Simulation summary

[LDA] VCr (Fd-3m), (111) surface, 13.3 Å film: work function φ = 4.13 eV
[HISS] BaAl2Te4 (P4/nbm), (100) surface, 8.4 Å film: calculated band-gap energy = 3.21 eV
[HSEsol] (11-20) trigonal ordered Mg₀.₅Cd₀.₂₅Zn₀.₂₅O surface (P3m1), thickness t = 6.7 Å: electron affinity = 3.51 eV
[GGA-PBEsol] tetragonal Ti₂Pt₂NiCuZn₂ (P-4m2), V(Ni)⁰ defect, cell size N_atoms = 32: average nearest-neighbor outward relaxation at the defect site = -0.039 Å, largest displacement of a host atom = 0.068 Å
[r²SCAN] monoclinic YSc₅AlN₇ (Cm), V(Sc)⁰ defect (site 3 of 5), cell size N_atoms = 42 (remark: doubtful: the moment doesn't fit the electron count, so bands are partly filled on this k-mesh): net spin magnetic moment per cell = 1.363 Bohr magnetons, largest atomic spin magnetic moment = 0.627 Bohr magnetons
[HSE06] (100) tetragonal Na₂Fe₂OSe₂ surface (I4/mmm), thickness t = 8.0 Å (remark: doubtful: it includes the strain energy of another functional's geometry): surface energy σ = 0.66 J m⁻²
[GGA-PBEsol] La3Ag2Al4, (001) film, about 8 Å thick (on the ordered crystal's own axes), with Mg for the outermost Al: work function φ = 3.32 eV
[GGA-PBEsol] monoclinic Pt₂Ni₅Ga₂ (C2/m): volume = 12.1 Å³ per atom
[vdW-DF2] trigonal discandium carbide (Sc₂C) (P-3m1), Ca(Sc) defect, substitution level 1/18 (remark: doubtful: it includes the strain energy of another functional's geometry): substitution energy E_sub = 0.88 eV
[WC] monoclinic Y₃Sc₂GaN₆ (Cm), V(N)⁰ defect (next to 1 Sc and 5 Y), relative to the pure elements, supercell of 36 atoms (remark: doubtful: it includes the strain energy of another functional's geometry): energy of formation = 4.24 eV
[GGA-PBEsol] monoclinic Hf₃Ir₂Cu (P2/m) (remark: doubtful: it relaxed to a cell whose proportions differ from the given one's by over 8%): DOS within ~0.4 eV of EF = 0.607 states/eV per atom
[GGA-PBEsol] LaY4Al5 (P4/mmm), (110) surface, 10.2 Å film: work function φ = 3.20 eV